Compound & Symmetry & System & Functional & Remark & Result \\
\hline
tungsten disilicide & No. 139 & free-standing (001) nanofilm (thickness 1.17 nm), 9 atomic layers, both faces Si-terminated and cut 1.29 Å above the next W layer & r2SCAN & - & separation of atomic planes 1 and 2 from the top after relaxation 1.241 Å; separation of atomic planes 2 and 3 from the top after relaxation 1.271 Å; separation of atomic planes 3 and 4 from the top after relaxation 1.298 Å \\
M-phase (P21/c) Hf$_{0.5}$Zr$_{0.5}$O$_2$ ($\bar{1}$01) film with 8 layers of metal ions and vacuum on both sides & - & Hf and Zr in alternate planes, with 1 × (O replaced by 2 Cl) on each face per 35 Å² cell & r2SCAN+rVV10 & not checked against measurements; the k-mesh can miss a band edge & mean ionization potential (IP) of the top and bottom surfaces 8.40 eV; average electron affinity (EA) of the top and bottom surfaces 4.59 eV; calculated energy gap (counting any surface states) 3.8 eV \\